optB88-vdW//rev-vdW-DF2 predicts that the AlH3 + ScCl3 → AlH3Cl + ScCl2 reaction with all species adsorbed on Al/Sc-terminated Al3Sc(111) (remark: the same calculation in rev-vdW-DF2 missed its lab check; the saddle is only one stage's, and another may be higher; DFT didn't follow the whole path; the top lies below the separated reactants or products) has an activation barrier from the separately adsorbed reactants of 0.64 eV.
r²SCAN+rVV10//rev-vdW-DF2 gives the CH* adlayer on ε-TaN(10-11) (N termination) (surface cell area 1.12 nm²) (remark: not checked against measurements) a mean formation energy per adsorbate (0.9 per nm², against CH4(g) and H2(g)) of 0.22 eV, a mean formation energy per adsorbate (3.6 per nm², against CH4(g) and H2(g)) of 0.26 eV, a mean formation energy per adsorbate (4.5 per nm², against CH4(g) and H2(g)) of 0.69 eV, a mean formation energy per adsorbate (5.4 per nm², against CH4(g) and H2(g)) of 1.02 eV, a mean formation energy per adsorbate (7.1 per nm², against CH4(g) and H2(g)) of 1.43 eV and a mean formation energy per adsorbate (8.9 per nm², against CH4(g) and H2(g)) of 1.69 eV.
r2SCAN meta-GGA gives a B_i center in monoclinic scandium aluminum nitride (ScAl7N8) [Cm] (ordered alloy) a distance from the B atom to its nearest neighbour, N (charge +3) of 1.46 Å, a distance from the B atom to its nearest neighbour, N (charge +2) of 1.53 Å, a distance from the B atom to its nearest neighbour, N (charge +1) of 1.58 Å, a distance from the B atom to its nearest neighbour, N (charge -1) of 1.40 Å, a distance from the B atom to its nearest neighbour, N (charge -2) of 1.45 Å and a distance from the B atom to its nearest neighbour, N (charge -3) of 1.57 Å.
optB86b-vdW gives 1L-WSe2 on polar 1L-Ga2Se3 (α-In2Se3 type) (2×2 WSe2 on the tetrahedral side of a √3×√3 polar layer strained to match, 30° twist, P toward WSe2) (remark: not checked against measurements) a valence band offset (WSe2's edge minus the polar layer's) of -0.203 eV and a valence band edge of WSe2 relative to the vacuum below the polar layer of -6.355 eV.
r2SCAN meta-GGA predicts that C_Si-Au_Si in elemental silicon-I (charge state -1, C_3v symmetry) has a mean distance from C to 3 Si neighbours (for the defect's C, 64-site cell, one k-point) of 1.936 Å and a net spin moment of 2 μB.
B3LYP-D4/C-PCM gives the third transition state in the aqueous cleavage of the Si-N bond of Si(NH2)3-NHSi(NH2)3 (a cluster model of silicon nitride) by HF with H3O⁺ (3 further explicit waters, etchant at 1 mol/L, its parts already together, associative path; at this point: Si-O forms) a Si-N distance (bond to the leaving group) of 1.754 Å, a magnitude of the imaginary frequency of 64 cm-1, a Si-O distance (forming bond) of 2.481 Å and an angle between the forming bond and the bond to the leaving group of 81 degrees.
r²SCAN+rVV10 predicts that Hf0.5Zr0.5O2 (polar orthorhombic, Pca2_1) co-doped with Gd on 6.25% and Ti on 3.12% of cation sites, with charge-compensating vacancies on 1.56% of the O sublattice (stress-free, one SQS (Zr15Hf14Gd2TiO63), homogeneous switching, polar layers become spacers and spacers become polar) (remark: not checked against measurements) has a switching barrier of 31.8 meV per formula unit, an energy of the reversed state relative to the start, with the dopants left in place of 8.0 meV per formula unit and a spontaneous polarization (half the charge switched along c) of 48.0 μC/cm².
DD-PBE0 gives F_i in a-In-Ga-Zn-O (In:Ga:Zn = 1:2:1) (fluoride site at q = -1, F–Ga bond lengths 1.89 and 2.21 Å, Fermi level at the CBM, referenced to ½F2) (remark: a learned potential made the glass; not checked against measurements; one site in one model) a formation energy (charge -1) of -3.96 eV.